Simulation summary

## AgSc4AlSe8 (P-42m), +1.2% uniaxial strain along [100]
SevenNet-l3i5 (machine-learned potential) results
volume: 30.8 A^3/atom

## Cd5Mg2Te7 (R3m)
LDA results
harmonic mean of the directional hole effective masses: 0.208 m_e

## SrCrO4 (Pnma), fixed BaCrO4 cell
r²SCAN results
mean NN distance: 1.819 angstrom
⟨dNN⟩ (Sr site, 12-fold coordination): 2.973 angstrom

## WAsS5 (C2/c)
r²SCAN results
ρ: 4.397 g/cc
mean NN distance: 2.249 angstrom
a-axis lattice constant: 7.474 angstrom
b lattice parameter: 10.68 angstrom
lattice constant c: 8.757 angstrom
lattice angle β of the conventional cell: 115.0 °

## Ti3V3MoMn (R-3)
r²SCAN results
density of electronic states g(E) within roughly 0.4 eV on either side of the Fermi level: 1.072 states/eV per atom

## ordered In0.25Ga0.75P (P3m1), -3% equibiaxial strain in (10-10)
GLLB-SC results
calculated Eg^dir: 1.200 eV

## W3Se2Te4 (P-6m2), +1% equibiaxial strain in (0001)
GLLB-SC results
calculated electronic band gap: 0.41 eV

## ordered BiSbS1.5Te1.5 (P2/m)
BEEF-vdW results
calculated Eg^dir: 0.305 eV

## TiW2Al2 (P4/mbm)
HSE results
density of electronic states g(E) within roughly 0.2 eV on either side of the Fermi level: 0.204 states/eV per atom
Voigt–Reuss–Hill shear modulus: 128.6 GPa
Hill Young's modulus EH: 317.5 GPa
stiffness matrix element C11: 345.6 GPa
stiffness matrix element C12: 123.4 GPa
stiffness matrix element C13: 126.2 GPa

## SrAg2Pb2 (P4/nmm)
r²SCAN+rVV10+SOC results
remark: doubtful
density of electronic states g(E) within roughly 0.2 eV on either side of the Fermi level: 0.481 states/eV per atom

## InPTe (C2/m)
rev-vdW-DF2 results
remark: without LO-TO splitting
highest-frequency Γ mode without LO–TO splitting: 330 cm⁻¹

## Ca2Co2SiN (Immm), -0.5% equibiaxial strain in (010)
r²SCAN results
maximum first-shell Si–neighbour separation r_max: 2.249 angstrom
lattice strain Δd/d0 of the (010) planes: 0.229 %

## PbSiTeO6 (P-6c2)
GGA-PBEsol results
stiffness matrix element C13: 61.69 GPa
stiffness matrix element C33: 143.1 GPa
stiffness matrix element C44: 35.03 GPa
ν (Hill average): 0.313
polycrystalline longitudinal sound velocity: 5.410 km/s
polycrystalline transverse sound velocity: 2.825 km/s

## TiFe2In (P4/mmm)
LDA results
net magnetic moment μ: 0.23 μ_B/atom

## ZnInAsSe (R3m), +4.5% biaxial strain in the (0001) plane
WC results
volume: 27.0 A^3/atom

## MnFe3Ni12 (P4/mmm)
GGA-PBEsol results
volume: 10.7 A^3/atom